DFT results

compound & space group & system & method & remark & result \\
\hline
In₂MgSr₃ & - & (110)-cut slab, approximately 9 Å thick & DFT-HSE06 & - & density of states N(E) averaged over approximately E_F ± 0.2 eV 0.803 states/eV per atom \\
CoFe₂Ni₂Pt₅ & P2/m & V_Co⁰, 40-site supercell, all Δμ = 0 relative to the elemental phases & DFT-r2SCAN & - & ΔE_f 1.10 eV \\
BiHf₉Si₅ & Amm2 & middle pair & OFR2 & doubtful: it includes the strain energy of another functional's geometry & binding energy E_b of the defect pair (negative for attraction) -0.314 eV \\
Li3NdBi2 & P-3m1 & - & DFT-r2SCAN & - & density of states N(E) averaged over approximately E_F ± 0.2 eV 1.118 states/eV per atom; spin polarization P close to the Fermi level 80.68 %; highest spin moment of any atom 3.102 μB \\
CdHgMg₃SeTe₄ & Cm & - & DFT-HSE06 & - & formation energy from the elements -0.83 eV per atom \\
ReSe₄Te₄W₃ & Imm2 & As_Se (next to 3 W), x_As = 25% & MS-B86bl & - & density of states N(E) averaged over approximately E_F ± 0.4 eV 0.418 states/eV per atom \\
calcite-type BFeO₃ & R3̄c & Oᵢ⁰, simulation box of 40 atoms & DFT-HSE06 & - & calculated maximum gap around the Fermi energy 3.389 eV; calculated energy separation between the highest filled and lowest empty states 3.389 eV; total spin magnetic moment of the cell 0.000 μB; highest spin moment of any atom 4.241 μB \\
ScHf4Rh5 & P4/mmm & (110) surface, 9.2 Å film & DFT-r2SCAN & - & E_vac − E_F 4.05 eV \\
Pd₃Sc₂Y(1 1 0) surface & P4/mmm & d_slab = 4.7 Å & DFT-HSE06 & - & E_vac − E_F 3.16 eV \\
Pb3SnS2Se2 & Pmm2 & - & DFT-r2SCAN & - & calculated maximum gap around the Fermi energy 0.233 eV; calculated energy separation between the highest filled and lowest empty states 0.233 eV \\
MnMoRu₂Ta₂ & I4mm & - & MACE-MPA-0 (machine-learned potential) & doubtful: the cell and its end members may not have kept one structure & energy of mixing ΔE_mix (reference states: Ta₃MnRu₂ and Mo₃MnRu₂, both in space group P4/mmm) 27.83 meV atom⁻¹ \\
Ca₂SnTe₃(1 0 0) surface & Immm & d_slab = 8.9 Å & PET-OMat-S (machine-learned potential) & - & surface energy per unit area 0.40 J m⁻² \\
Ge₃MoSiW(0 1 0) surface & Cm & d_slab = 9.8 Å & r²SCAN+SOC & doubtful: it includes the strain energy of another functional's geometry & surface energy per unit area 2.23 J m⁻² \\
Ag₃Pd(101̄1) surface & P6₃/mmc & d_slab = 10.1 Å & r²SCAN-L & doubtful: it includes the strain energy of another functional's geometry & surface energy per unit area 1.08 J m⁻² \\
Cu₄Ga₃PtY₂ & P4̄m2 & Zr_Y, 1 out of 8 & DFT-PBEsol & - & ΔE_sub 0.77 eV \\
FeSiU & Pnma & - & DFT-r2SCAN & - & density of states N(E) averaged over approximately E_F ± 0.4 eV 1.432 states/eV per atom \\
BrCl₄Cs₂HfI & I4mm & - & DFT-HSE06 & - & calculated energy band gap 4.26 eV \\
stannite-type CdCu₂SnTe₄ & - & Ca_Cu, 1 out of 8 & DFT-HSE06 & doubtful: the run may have ended in a false, metastable or unconverged electronic or spin state & calculated energy separation between the highest filled and lowest empty states 0.000 eV \\
GaHf₂Ni₂ & - & (101)-cut slab, slab thickness of about 12 Å, indexed in the ordered cell, Ni atoms nearest the surface replaced with Co & DFT-r2SCAN & - & density of states N(E) averaged over approximately E_F ± 0.2 eV 0.714 states/eV per atom \\
IrNi2 & I4/mmm & - & OFR2 & - & mean atomic volume 11.7 Å³ per atom \\
O₃SnSr & Imma & Mo_Sn, 1 out of 8 & DFT-HSE06 & - & unit-cell edge length a 5.692 Å; lattice constant b 8.056 Å; c 5.732 Å; average bond length at the dopant site (6 nearest neighbors) 2.031 Å; relative change in volume per atom -0.410 % \\
Al₂GaInP₄ & P222₁ & Zn_Ga, 1 out of 4 & DFT-HSE06 & - & calculated maximum gap around the Fermi energy 1.833 eV; calculated energy separation between the highest filled and lowest empty states 0.000 eV; highest spin moment of any atom 0.120 μB \\
BiKSTe(112̄0) surface & R3m & d_slab = 6.4 Å & DFT-HSE06 & - & average nearest-neighbor distance ⟨d_NN⟩ 2.791 Å; height difference between the highest and lowest nuclei in the film 4.822 Å; shortest nearest-neighbor distance 2.428 Å \\
MgPd2Sb & Fm-3m & (110) surface, 6.8 Å film & DFT-HSE06 & - & E_vac − E_F 4.51 eV \\
TaNb2Mo5 & Fmmm & - & r²SCAN+SOC & - & density of states N(E) averaged over approximately E_F ± 0.4 eV 0.565 states/eV per atom \\
Heusler TiCo2Al & Fm-3m & Mn substituting for Ti, 1 in 8 & DFT-PBEsol & - & density of states N(E) averaged over approximately E_F ± 0.4 eV 0.539 states/eV per atom; spin polarization P close to the Fermi level 44.14 %; total spin magnetic moment of the cell 10.9 μB; highest spin moment of any atom 2.898 μB \\
Ti2MoWGe4Si4 & C222 & - & DFT-PBEsol & - & density of states N(E) averaged over approximately E_F ± 0.4 eV 0.408 states/eV per atom; G_Hill 108.8 GPa; VRH Young's modulus 268.0 GPa; maximum zone-centre vibrational frequency of the computational cell 395.5 1/cm; energy of mixing ΔE_mix (reference states: TiWGe₂Si₂ and TiMoGe₂Si₂, both in space group F222) -0.268 meV atom⁻¹; Poisson's ratio from the Hill-averaged bulk and shear moduli 0.232 \\
Sc₄Zr & C2/m & Ti_Sc, 1 out of 24 & r²SCAN+SOC & - & density of states N(E) averaged over approximately E_F ± 0.4 eV 1.459 states/eV per atom \\
BiPSc₂(112̄0) surface & R3m & d_slab = 3.7 Å & DFT-HSE06 & - & VBM depth below vacuum 4.15 eV \\
Nb2Pt3S2Se8 & C2/m & - & rev-vdW-DF2 & - & density of states N(E) averaged over approximately E_F ± 0.4 eV 0.366 states/eV per atom \\
BMg₃N₃ & P4/mmm & Sc_Mg (4-fold site), 1 out of 24 & DFT-r2SCAN & - & ΔE_sub -1.51 eV \\
Sc12TiAl3 & P4/mmm & neutral Al vacancy (site 1 of 2), 32-atom cell & DFT-PBEsol & - & density of states N(E) averaged over approximately E_F ± 0.4 eV 1.480 states/eV per atom \\